HSE06 predicts that monoclinic MnSbSe<sub>2</sub>Cl (C2/m) has a theoretical least direct gap of 2.02 eV. r2SCAN+rVV10 gives orthorhombic K<sub>2</sub>Si<sub>2</sub>O<sub>5</sub> (dipotassium disilicate) (Fdd2) a theoretical least direct gap of 4.81 eV. r2SCAN gives rhombohedral La<sub>2</sub>NH (R-3m) a lowest plasma frequency of any direction of 2.49 eV, a highest plasma frequency of any direction of 3.39 eV, a root-mean-square Fermi velocity of 3.93 10⁵ m/s, a resistivity times mean free path of 20.7 10⁻¹⁶ Ω m², a resistivity times mean free path, along the best axis of 17.6 10⁻¹⁶ Ω m² and a resistivity times mean free path, along the worst axis of 31.8 10⁻¹⁶ Ω m². r2SCAN+rVV10 gives PaPS (P21/c) a magnetic moment of 0.00 μB/atom. r2SCAN gives tetragonal CaRhAlSi<sub>2</sub> (P4/nmm) a density of 4.27 g/cm³, an energy above competing phases of 64 meV/atom, a cohesive energy of 4.75 eV/atom and a states at Fermi level of 0.28 per eV per atom. G0W0@r2SCAN gives monoclinic SrMg<sub>2</sub>In<sub>2</sub>N<sub>4</sub> (Cm) (start: r²SCAN) a least direct gap by G0W0 from r2SCAN of 1.84 eV and an excess of the least direct gap over the band gap by G0W0 from r2SCAN of 0.00 eV. DD-r2SCANH with spin-orbit coupling gives CaZr(BO3)2 (R-3) an excess of the least direct gap over the band gap by DD-r2SCANH of 0.00 eV. r2SCANh gives orthorhombic AsCl<sub>5</sub> (arsenic(V) chloride) (Pmmn) a formation energy of -0.58 eV/atom. As measured, Zr2Al (phase not stated) has a density of 5.654 g/cm³ (X-ray density). r2SCAN gives tetragonal Zr<sub>2</sub>Al (I4/mcm) a density of 5.51 g/cm³, an energy above competing phases of 47 meV/atom, a cohesive energy of 5.35 eV/atom and a states at Fermi level of 0.94 per eV per atom. r2SCAN+rVV10 predicts that monoclinic Li<sub>2</sub>SnGeS<sub>4</sub> (Cm) has a density of 3.28 g/cm³ and a cohesive energy of 3.77 eV/atom. r2SCAN, of the electrons alone, at long wavelengths predicts that ScTiNbO6 (P42nm) has a refractive index of 2.419 and a birefringence of 0.139. r2SCAN gives hexagonal Ca<sub>2</sub>MgN (P6<sub>3</sub>/mmc) a volume of 24.0 Å³/atom. r2SCAN predicts that tetragonal NaOs<sub>2</sub>Si<sub>2</sub> (I4/mmm) has a density of 9.31 g/cm³, an energy above competing phases of 89 meV/atom, a cohesive energy of 5.54 eV/atom and a states at Fermi level of 0.59 per eV per atom. r2SCAN predicts that orthorhombic BiAlO<sub>3</sub> (Amm2) has a theoretical band gap of 2.91 eV. PBEsol, quasi-harmonic to first order predicts that cubic PaRhPb (F-43m) has a mean linear thermal expansion at 300 K by PBEsol of 10.3 10⁻⁶/K, a mean linear thermal expansion from 300 to 1000 K by PBEsol of 10.7 10⁻⁶/K, a mean Grüneisen parameter at 300 K by PBEsol of 2.26 and a thermal pressure coefficient at 300 K by PBEsol of 3.93 MPa/K. HSE06+D3 gives double perovskite Cs<sub>2</sub>AgAsCl<sub>6</sub> a volume of 27.6 Å³/atom. r2SCAN, for one domain at 0 K gives wurtzite lithium fluoride (P6<sub>3</sub>mc) a size of the longitudinal piezoelectric coefficient d along c of 31.2 pC/N. r2SCAN predicts that Hf2TcRh (Fm-3m) has a resistivity at 300 K of 9.8 μΩ cm. r2SCAN predicts that tetragonal RbScCl<sub>2</sub>F<sub>2</sub> (P4/mmm) has a magnetic moment of 0.00 μB/atom. r2SCAN+rVV10 predicts that orthorhombic TeO<sub>2</sub> (tellurium(IV) oxide) (Pmc2<sub>1</sub>) has a lowest optical vibration of -45 cm⁻¹ and a highest vibration at Γ, with the longitudinal shift of 794 cm⁻¹. r2SCAN gives Tl2MoO4 (C2) an electronic permittivity by r2SCAN of 4.50. r2SCAN+rVV10 predicts that monoclinic RhPoBr (C2/m) has a hole mass in the heaviest direction of 2.14 mₑ, a holes' distance to the next band at their edge of 0.49 eV, an electrons' least distance to the next band, among the states near their edge of 0.37 eV, a holes' least distance to the next band, among the states near their edge of 0.32 eV and a mean electron mass within the layers of 0.36 mₑ. PBEsol gives triclinic CaNbVO<sub>6</sub> (P1) (remark: without LO-TO splitting) a highest zone-center phonon of 883 cm-1. phonons alone in r2SCAN, at 300 K predicts that orthorhombic LaSiH (Cmcm) has a mean free path of electrons at 300 K of 12.8 nm.